First-principles data

Compound	Symmetry	Method	Remark	Formation enthalpy [eV/atom]
trigonal MoTiSiC₃	P3m1, No. 156	LDA	doubtful: it includes the strain energy of another functional's geometry	0.1
tetragonal InHfTi	P4/nmm, No. 129	MACE-MPA-0 (machine-learned potential)	-	0.0